Sn2TeSeO10 (C2)
functional: PBEsol+D3(BJ)
remark: doubtful
hole mass (harmonic mean over directions): 2.707 m_e

CaPb3Cu4As4F4 (I4mm)
functional: PET-MAD-S 1.6 (machine-learned potential)
volume: 18 Å³ per atom

Ni₂Si (P4/nmm)
functional: r²SCAN
density of states within about 0.2 eV of the Fermi level: 0.205 states/eV per atom

TaNi₂P₂ (P-3m1), (11-20) surface plane, thickness t = 14.6 Å
functional: PBEsol
surface energy: 1.7 J/m²